Simulation summary

orthorhombic V3IrPt2 (Imma) / DFT (r2SCAN) / elastic stiffness C11: 342 GPa / elastic stiffness C12: 153 GPa / elastic stiffness C13: 202 GPa / elastic stiffness C22: 438 GPa / elastic stiffness C23: 151 GPa / elastic stiffness C33: 345 GPa